Formula; Case; Method; Mean density of states in a window of roughly ±0.2 eV centred on E_F [states/eV per atom]; Strain energy [meV atom⁻¹]; Uniaxial stress as force per unit width (positive for tension) [N/m]
TaTeSe; 2D slab, uniaxial strain ε_yy = +1.6%, y in-plane and ⊥ shortest lattice vector; r²SCAN; 0.849; 2.173; 1.319